formula  system  functional  d_min(N–Ga) [Å]  distance from N to its farthest bonded Ga neighbor [Å]  bond length between surface N and adsorbate C [Å]
bare GaN(10-10) surface  surface N atom (bonded to 3 Ga, and to C of the adsorbate; 0.1 Å below the adsorbate-free surface's top heavy atom) beside intact adsorbed Mo(CO)6, coverage 1.01 per nm²  r2SCAN+rVV10  1.96  2.00  1.38